GeSi5N8 [I-4], neutral N vacancy (next to 1 Ge and 2 Si), 28-atom cell, from the pure elements / GGA-PBE (remark: doubtful) / E_form 4.0 eV
orthorhombic Nb1 Ru2 Sc1 Si2 [Pmn21] / r2SCAN meta-GGA / N(E) within ~0.4 eV of E_F 0.491 states/eV per atom
monoclinic ordered Mg0.25Cd0.25Zn0.5O [Pm] / HSE06 hybrid DFT / theoretical E_gap 2.2 eV
orthorhombic ordered Zr0.5Ti0.5Si(010) surface [Pmn21], t_film = 6.8 Å / r2SCAN meta-GGA / surface energy σ 2.5 J/m2
BP, (110) film, about 11 Å thick, with As for the outermost P / DFT-LDA / theoretical lowest direct bandgap 1.313 eV
rhombohedral C2 Si3 [R3m], B_C defect (site 4 of 4), with 6.25% boron / rSCAN / N(E) within ~0.4 eV of E_F 0.166 states/eV per atom
tetragonal ordered Mg0.5Cd0.5O [P4/mmm] / CHGNet 0.3.0 (machine-learned potential) / cell volume per atom 12 Å³/atom
cubic In3 N4 Y1 [Pm-3m] / GGA-PBEsol (remark: doubtful: the average over energy may be far from the value at the Fermi level itself, and can even change the other way) / N(E) within ~0.4 eV of E_F 0.221 states/eV per atom
Hf2P3I3 [Pm], sheet, 1 layer / PBE+D3(BJ) (remark: doubtful: differences from other cells or methods may come from unequal k-meshes, smearings or other settings) / cleaving energy 0.5 J/m2
rhombohedral Ge1 Hg2 Li4 Mg1(11-20) surface [R3m], t_film = 6.8 Å / r²SCAN+SOC (remark: doubtful: it includes the strain energy of another functional's geometry) / surface energy σ 0.7 J/m2
GaVC2 [R3m] / PET-OMat-S (machine-learned potential) / C44 37.22 GPa / Voigt-Reuss-Hill Poisson ratio ν_VRH 0.356 / longitudinal sound velocity v_l (polycrystalline) 6.719 km s⁻¹ / shear sound speed (polycrystalline) 3.179 km s⁻¹ / Debye characteristic temperature from elastic data 461.9 K
Ag1 Cu1 Sn1, (001)-cut slab, approximately 13 Å thick, with Sb on the outermost Sn sites / GGA-PBEsol / WF 4.7 eV
tetragonal F2 Ta1 Te1 [P4/mmm] / rSCAN / N(E) within ~0.4 eV of E_F 0.548 states/eV per atom
rhombohedral ordered Mg0.125Zn0.125Hg0.75Se0.125S0.125Te0.75 [R3m] / GGA-PBEsol / E_form -0.3 eV atom⁻¹
monoclinic ruthenium(III) oxide (Ru2O3) [C2/c], F_O defect (site 2 of 2), with 16.7% fluorine / r2SCAN meta-GGA / N(E) within ~0.4 eV of E_F 0.462 states/eV per atom
tetragonal ordered RbCl0.5I0.5 [P4/mmm] / revPBE+D3(BJ) / C33 35.24 GPa / C44 5.68 GPa / Voigt-Reuss-Hill Poisson ratio ν_VRH 0.263 / longitudinal sound velocity v_l (polycrystalline) 2.700 km s⁻¹ / shear sound speed (polycrystalline) 1.531 km s⁻¹ / Debye characteristic temperature from elastic data 152.6 K
Ge2Al2S5 [P-3m1], sheet, 2 layers / vdW-DF-C09 / cleaving energy 0.4 J/m2
orthorhombic ordered Hf0.5Zr0.5Si(010) surface [Pmc21], t_film = 15.9 Å / GGA-PBE / average nearest-neighbour interatomic distance 2.582 angstrom / separation of the film's two opposite outermost atomic planes 14.79 angstrom / closest atom–atom distance 2.424 angstrom
rutile-type tungsten dioxide / r²SCAN+rVV10 (remark: doubtful: it includes the strain energy of another functional's geometry) / E_form -2.1 eV atom⁻¹ [experiment: WO2 (monoclinic, P21/c): formation enthalpy -589.5 kJ/mol, or -2.037 eV/atom (298 K)]
YSc2InN4 [P4mm], Zr substituting for Sc (site 1 of 2), 1 in 8 / RPBE (remark: doubtful) / net magnetic moment of the simulation cell (spin only) 0.331 Bohr magnetons / maximum atom-resolved spin moment 0.046 Bohr magnetons
Bi1 Sb1 Te3, Sn_Sb defect in a sheet, 1 out of 4 / PW91 / WF 5.0 eV
ruthenium (Ru), (0001) slab, t_film = 12.7 Å / PET-MAD-S 1.6 (machine-learned potential) / surface energy σ 2.7 J/m2
C15 Au2Na, v_Na⁰ defect, 24 atoms per supercell / GGA-PBEsol / N(E) within ~0.4 eV of E_F 0.252 states/eV per atom
rhombohedral N8 Si3 Zr3 [R3], Cu_i⁰ defect, 28 atoms per supercell / GGA-PBEsol / displacement d_max of the most displaced host atom 0.278 angstrom